First-principles data

r2SCAN with semicore states predicts that a Zn atom (bonded to 4 O at 1.92 to 2.02 Å) in Ga-Zn-O in the amorphous phase (Ga:Zn at. ratio 1:5) (defect-free, quenched sample 3) (remark: such values missed their lab check; a learned potential made the glass) has a C_Q(⁶⁷Zn) of 19.8 MHz. LAK on r2SCAN geometries predicts that a Zn atom (bonded to 4 O; 3.45 Å from the defect) at an O vacancy holding two H (charge +2; as one H on metal and a hydroxyl; the missing O was bonded to 4 Zn; nearest metals Zn at 1.8 Å, Zn at 1.9 Å, Zn at 2.1 Å, Zn at 2.4 Å and Zn at 3.4 Å) in Ga-Zn-O in the amorphous phase (Ga:Zn at. ratio 1:2) (remark: such values missed their lab check; a learned potential made the glass) has a C_Q(⁶⁷Zn) of 32.9 MHz. r2SCAN with semicore states gives a Zn atom (bonded to 4 O at 1.96 to 2.04 Å) in amorphous In-Ga-Zn oxide (In:Ga:Zn = 2:1:3) (defect-free, quenched sample 4) (remark: such values missed their lab check; a learned potential made the glass) a C_Q(⁶⁷Zn) of 17.5 MHz. HSE06 on r2SCAN geometries gives a Zn atom (bonded to 5 O; to 4 O without the defect; 3.79 Å from the defect) at an O vacancy with one H 4.2 Å away (charge -1; as H on metal; the missing O was bonded to 1 In and 3 Zn; the metals nearest to the vacant site are Ga at 1.5 Å, In at 1.8 Å, Zn at 2.5 Å, Zn at 2.6 Å and Zn at 3.3 Å) in amorphous phase of In-Ga-Zn-O with 1:1:4 cation stoichiometry (remark: such values missed their lab check; a learned potential made the glass; metals trap two of the electrons, and in HSE06 such forms are almost never as stable as charge +1) a C_Q(⁶⁷Zn) of 15.8 MHz. HSE06 on r2SCAN geometries gives a Zn atom (bonded to 5 O; 2.77 Å from the defect) at interstitial H (charge -1; as a hydroxyl; nearest metals Zn at 2.5 Å, Ga at 2.5 Å, Zn at 2.6 Å, Ga at 2.7 Å and Zn at 2.8 Å) in amorphous In-Ga-Zn oxide (In:Ga:Zn = 1:1:2) (remark: such values missed their lab check; a learned potential made the glass; metals trap two of the electrons, and in HSE06 such forms are almost never as stable as charge +1; includes a lasting rearrangement of the glass) a C_Q(⁶⁷Zn) of 22.2 MHz. r2SCAN meta-GGA predicts that a Zn atom (bonded to 4 O; 3.58 Å from the defect) at an O vacancy (charge +2; the missing O was bonded to 2 In and 2 Zn; nearest metals Zn at 2.1 Å, Zn at 2.5 Å, In at 2.5 Å, Zn at 2.9 Å and In at 2.9 Å) in In-Zn-O in the amorphous phase (In:Zn at. ratio 1:3) (remark: such values missed their lab check; a learned potential made the glass; includes a lasting rearrangement of the glass) has a C_Q(⁶⁷Zn) of 10.3 MHz and an EFG asymmetry parameter η of 0.78. LAK on r2SCAN geometries gives a Zn atom (bonded to 4 O; 3.74 Å from the defect) at interstitial H (charge -1; as a hydroxyl; nearest metals Zn at 2.3 Å, Ga at 2.4 Å, Ga at 2.5 Å, Ga at 2.7 Å and Ga at 2.8 Å) in Ga-Zn-O in the amorphous phase (Ga:Zn at. ratio 2:1) (remark: such values missed their lab check; a learned potential made the glass; metals trap two of the electrons; includes a lasting rearrangement of the glass) a C_Q(⁶⁷Zn) of 21.5 MHz. r2SCAN meta-GGA gives a Zn atom (bonded to 4 O; 3.76 Å from the defect) at an O vacancy (charge +2; the missing O was bonded to 1 In and 3 Zn; nearest metals Zn at 1.9 Å, Zn at 2.3 Å, In at 2.3 Å, Zn at 2.6 Å and Zn at 2.9 Å) in In-Zn-O in the amorphous phase (In:Zn at. ratio 1:2) (remark: such values missed their lab check; a learned potential made the glass) a C_Q(⁶⁷Zn) of 10.3 MHz and an EFG asymmetry parameter η of 0.46. r2SCAN with semicore states gives a Zn atom (bonded to 5 O at 2.00 to 2.07 Å) in amorphous phase of In-Ga-Zn-O with 10:1:1 cation stoichiometry (defect-free, quenched sample 5) (remark: such values missed their lab check; a learned potential made the glass) a C_Q(⁶⁷Zn) of 13.5 MHz. LAK on r2SCAN geometries gives a Zn atom (bonded to 4 O at 1.89 to 2.06 Å) in amorphous In-Ga-Zn oxide (In:Ga:Zn = 3:2:1) (defect-free, quenched sample 6) (remark: such values missed their lab check; a learned potential made the glass) a C_Q(⁶⁷Zn) of -21.7 MHz. r2SCAN meta-GGA predicts that a Zn atom (bonded to 4 O; 3.56 Å from the defect) at an O vacancy (charge +2; the missing O was bonded to 2 In and 2 Zn; nearest metals Zn at 2.0 Å, In at 2.4 Å, Zn at 2.6 Å, In at 2.9 Å and Zn at 3.3 Å) in In-Zn-O in the amorphous phase (In:Zn at. ratio 1:5) (remark: such values missed their lab check; a learned potential made the glass) has a C_Q(⁶⁷Zn) of 10.3 MHz and an EFG asymmetry parameter η of 0.34. r2SCAN meta-GGA gives a Zn atom (bonded to 4 O; to 5 O without the defect; 3.85 Å from the defect) at an O vacancy holding two H (charge +2; as one H on metal and a hydroxyl; the missing O was bonded to 3 Ga; nearest metals Ga at 1.6 Å, Ga at 2.6 Å, Ga at 3.0 Å, Ga at 3.3 Å and Ga at 3.3 Å) in Ga-Zn-O in the amorphous phase (Ga:Zn at. ratio 5:1) (remark: such values missed their lab check; a learned potential made the glass) a C_Q(⁶⁷Zn) of -11.5 MHz and an EFG asymmetry parameter η of 0.79. r2SCAN with semicore states predicts that a Zn atom (bonded to 4 O at 1.94 to 2.16 Å) in In-Zn-O in the amorphous phase (In:Zn at. ratio 2:1) (defect-free, quenched sample 7) (remark: such values missed their lab check; a learned potential made the glass) has a C_Q(⁶⁷Zn) of 25.6 MHz. r2SCAN with semicore states gives a Zn atom (bonded to 4 O at 1.93 to 2.11 Å) in amorphous phase of In-Ga-Zn-O with 1:3:6 cation stoichiometry (defect-free, quenched sample 8) (remark: such values missed their lab check; a learned potential made the glass) a C_Q(⁶⁷Zn) of -24.6 MHz. LAK on r2SCAN geometries gives a Zn atom (bonded to 4 O; 2.43 Å from the defect) at interstitial H (charge -1; as a hydroxyl; nearest metals Zn at 2.4 Å, Zn at 2.5 Å, In at 2.7 Å, In at 2.9 Å and In at 3.0 Å) in amorphous phase of In-Ga-Zn-O with 2:1:2 cation stoichiometry (remark: such values missed their lab check; a learned potential made the glass; it may ionize in a larger cell; metals trap two of the electrons, and in HSE06 such forms are almost never as stable as charge +1; includes a lasting rearrangement of the glass) a C_Q(⁶⁷Zn) of 18.6 MHz. HSE06 on r2SCAN geometries gives a Zn atom (bonded to 4 O; 3.24 Å from the defect) at an O vacancy with one H 2.2 Å away (charge -1; as H on metal; the missing O was bonded to 1 Ga and 3 Zn; the metals nearest to the vacant site are Ga at 1.5 Å, Zn at 1.7 Å, Zn at 1.8 Å, Zn at 2.0 Å and Ga at 3.3 Å) in Ga-Zn-O in the amorphous phase (Ga:Zn at. ratio 1:1) (remark: such values missed their lab check; a learned potential made the glass; metals trap two of the electrons) a C_Q(⁶⁷Zn) of -32.7 MHz.